- amorphous InGaZnO4, Ga atom (bonded to 4 O; 2.81 Å from the defect) at an O vacancy holding one H (charge -1; as H on metal; the missing O was bonded to 2 In and 1 Zn; nearest metals In at 2.0 Å, In at 2.1 Å, Zn at 2.4 Å, Ga at 2.8 Å and Ga at 2.9 Å): LAK on r2SCAN geometries (remark: such values missed their lab check; a learned potential made the glass; metals trap two of the electrons, and in HSE06 such forms are almost never as stable as charge +1) quadrupole coupling C_Q of ⁷¹Ga -19.0 MHz